Simulation summary

- Si(100)-(2×1), with one H on each dimer atom versus methylated amorphous SiO2 (a model of SiOCH), with 2.8 Si-CH3 and 1.4 OH per nm², initial uptake of SiH2I2 after the inhibitor (dimethylamino)trimethylsilane (100 Pa; a layer with a one-molecule gap in each cell wherever it stays, which leaves SiOCH with none), precursor at 10 Pa: transition-state theory on r2SCAN+rVV10 (no better than guessing on published processes) (remark: this method missed its lab check on sticking probabilities; first steps on ideal surfaces, not a film's selectivity; one patch of a glass that a learned potential made; the limits are for a further step that takes 1 s or no time; the slab may have a lower form; this approach missed its lab check on selectivity; uptake on H-terminated Si is rough) lower bound on log10 of the uptake rate on hydrogen-terminated silicon relative to SiOCH at 250 °C -7.3, lower bound on log10 of the uptake rate on hydrogen-terminated silicon relative to SiOCH at 400 °C -5.2, lower bound on log10 of the uptake rate on hydrogen-terminated silicon relative to SiOCH at 550 °C -3.9, upper limit of the log10 uptake rate ratio, H-terminated Si vs. SiOCH, at 250 °C -5.4, upper limit of the log10 uptake rate ratio, H-terminated Si vs. SiOCH, at 400 °C -3.8, upper limit of the log10 uptake rate ratio, H-terminated Si vs. SiOCH, at 550 °C -2.7